Simulation summary

According to PBEsol, cubic Cd4Se3S [P-43m, No. 215] has an energy of mixing from CdS and CdSe in the F-43m structure of 4.109 meV/atom and a highest zone-centre vibration of the computed cell of 256.4 cm⁻¹.